DFT-LDA predicts that a (100) film of NbV (about 8 Å thick, with W for the outermost V) (remark: doubtful) has a near-Fermi-level density of states (DOS, window half-width ≈ 0.2 eV) of 1.203 states/eV per atom.

GGA-PBE predicts that a N atom occupying an O lattice site in rhombohedral BaTiO3 (R3m) (4.76% N) has a c-axis length of 7.115 angstrom, a ⟨dNN⟩ at the dopant site of 1.993 angstrom and a per-atom volume change ΔV/V0 of 1.141 %.

HSE03 gives the (100) surface of TaNbP2 (Imm2) (10.0 Å film) a computed band gap of 0.0 eV.

GFN1-xTB (tight binding) gives Ga substituting for Si (next to 4 Ge) in Ge2Si3 (C2/m) (1 in 18) a computed HOMO-LUMO gap of 0.000 eV.

PBE+D3(BJ) predicts that a 2D slab of tungsten sulfide WS3 (P4/ncc) (2 layers) has a nearest-neighbor distance averaged over all atoms of 2.207 angstrom, a distance between the outermost atomic planes of 11.12 angstrom and an average layer-to-layer distance of 5.619 angstrom.

GGA-PBE gives W3Pd2GeSi3 (Fmm2) an E_f of 0.1 eV/atom.

GGA-PBEsol gives the (10-10) surface of cadmium sulfide CdS (P63mc) (10.9 Å film) (remark: doubtful: it includes the strain energy of another functional's geometry) a surface energy σ of 0.5 J/m².

PBE0 predicts that the hafnium nickel platinum germanide Hf2NiPtGe2 (P-4m2) has a computed band gap of 1.3 eV.

GGA-PBE predicts that the (10-10) surface of tantalum nitride TaN (P63/mmc) (10.0 Å film) (remark: doubtful: it includes the strain energy of another functional's geometry) has a surface energy σ of 2.4 J/m².

r²SCAN gives a (100)-oriented Ag2HgSiTe4 surface (I-42m) (12.6 Å film) a VBM depth below vacuum of 5.6 eV.

DFT-LDA gives a 2D slab of Ga2SeS (P3m1) (1 layer) (remark: doubtful) an electron affinity χ of 4.1 eV.

r²SCAN predicts that the (0001) surface of Ni-In compound Ni2In3 (P-3m1) (16.1 Å film) has a computed band gap of 0.0 eV.

HSE06@PBE predicts that a (11-20)-oriented La2O2Se surface (P-3m1) (6.1 Å film) has a VBM depth below vacuum of 4.5 eV.

r²SCAN gives neutral interstitial O in SnGe6Si3 (R3m) (30-atom cell, from the pure elements) a defect formation enthalpy ΔHf of -2.3 eV.

RPBE gives AgPS3 (C2/m) (remark: doubtful: it includes the strain energy of another functional's geometry) an E_f of -0.1 eV/atom.

GGA-PBEsol predicts that the magnesium cadmium zinc sulfide Mg2CdZnS4 (Pm) has a ρ of 3.310 g/cc, a nearest-neighbor distance averaged over all atoms of 2.394 angstrom, a unit cell dimension a of 6.475 angstrom, a b lattice parameter of 3.979 angstrom, a c-axis length of 6.907 angstrom and a conventional-cell β of 90.04 deg.

GGA-PBE gives the (10-11) surface of Cu-Al compound Cu2Al3 (R-3m) (4.9 Å film) a work function φ of 4.2 eV.

GGA-PBEsol gives Cr5P4I4 (P3m1) a near-Fermi-level density of states (DOS, window half-width ≈ 0.4 eV) of 0.344 states/eV per atom, a spin polarization near the Fermi level of 32.96 % and a maximum spin magnetic moment on a single atom of 2.469 μ_B.

DFT-LDA gives a (001)-oriented rutile HfO2 surface (6.4 Å film) a VBM depth below vacuum of 6.8 eV.

PBE+D3(BJ) gives a neutral Mo vacancy in WMoSe2Te2 (P3m1) (24-atom cell, from the pure elements) a defect formation enthalpy ΔHf of 3.9 eV.

optB88-vdW predicts that the Al-Ag compound AlAg (P4/mmm) (remark: doubtful: it includes the strain energy of another functional's geometry) has a mixing enthalpy (reference states: Al and Ag, both in space group Fm-3m) of -5.821 meV/atom.

r2SCAN+rVV10 gives InSbTe3 (R3m) (remark: doubtful) a near-Fermi-level density of states (DOS, window half-width ≈ 0.2 eV) of 0.111 states/eV per atom.

MACE-MPA-0 (machine-learned potential) predicts that the zinc cadmium telluride ZnCdTe2 (P-4m2) has a V/N of 33 A^3/atom.

optB88-vdW gives Ge3Si7 (Imm2) an E_f of 0.0 eV/atom.

HSE06@PBE predicts that a (110)-oriented zincblende SiGe surface (5.9 Å film, hydrogen-capped) has a VBM depth below vacuum of 5.1 eV.

rev-vdW-DF2 predicts that a sheet of PbSi3C3Sn (R3m) (1 layer) has a nearest-neighbor distance averaged over all atoms of 2.059 angstrom, a distance between the outermost atomic planes of 10.66 angstrom and a unit cell dimension a of 3.140 angstrom.

DFT-LDA predicts that the (010) surface of FeNiB2 (Pmn21) (10.4 Å film) (remark: doubtful) has a near-Fermi-level density of states (DOS, window half-width ≈ 0.2 eV) of 0.765 states/eV per atom.

GGA-PBEsol gives the Mn-Fe compound Mn2Fe3 (Fmmm) a total magnetic moment per atom of 1.6 μB/atom.

PW91 gives the (010) surface of AgS (C2/c) (4.2 Å film) a near-Fermi-level density of states (DOS, window half-width ≈ 0.2 eV) of 1.024 states/eV per atom.

GGA-PBEsol gives the (010) surface of gallium aluminum nitride GaAl3N4 (Cm) (7.8 Å film) a VBM depth below vacuum of 5.7 eV.

GGA-PBE predicts that the aluminum gallium arsenide Al3GaAs4 (Pm-3m) has an E_f of -0.2 eV/atom.

MACE-MPA-0 (machine-learned potential) predicts that a Pt atom occupying a Ru lattice site in Ru-Cu-Al compound RuCuAl4 (P4/nmm) (1 in 4) has a substitution energy of -1.5 eV.